| Compound | System | Method | Distance from central Lu to ligand Br [angstrom] | Br–Lu–Br valence angle [°] |
|---|---|---|---|---|
| gaseous LuBr3 | name: lutetium tribromide | ωB97X-D3(BJ) | 2.524 | 120 |